Calculated properties

TiCeKO$_4$ (P4/nmm, tetragonal) by GGA-PBEsol -> net magnetization 0.10 μ_B/atom
SnO$_2$ (P4$_2$/nmc, tetragonal) by GGA-PBEsol (remark: doubtful: the cell is unstable against strain in DFT) -> bulk modulus 158 GPa [experiment: SnO2 (rutile, P42/mnm): bulk modulus 203 GPa]
VSi$_5$C$_6$ (P$\bar{4}$m2, tetragonal), at 10 GPa by GFN1-xTB (tight binding) -> mean atomic volume 10.6 A^3/atom
TiHfPb$_2$O$_6$ (P4/mmm, tetragonal), at 8 GPa by WC -> mean atomic volume 12.6 A^3/atom
AlGa$_3$AsSb$_3$ (P3m1, trigonal), +1% biaxial strain in the (10-10) plane by GGA-PBE -> unit-cell edge length c 14.34 Å, mass density 4.854 g/cm3, average nearest-neighbour interatomic distance 2.622 Å, d$_{min}$(Sb–first shell) 2.666 Å, longest Sb bond length in the first coordination shell 2.727 Å, ε$_{zz}$ (z normal to the (10$\bar{1}$0) plane) -0.564 %
HfSn2S5Se, sheet, +0.75% biaxial strain in its plane by MACE-MPA-0 (machine-learned potential) -> strain energy 1.181 meV atom⁻¹, average in-plane stress σ$_{2D}$ (+ tensile, − compressive) 0.617 N/m
cubic Ca$_3$AsI$_3$ (Pm$\bar{3}$m, cubic) by PBE0@PBE -> computed electronic band gap 2.86 eV
Ba4AlGa3Si4H4 (P3m1) by MACE-MPA-0 (machine-learned potential) -> E$_f$ -0.46 eV per atom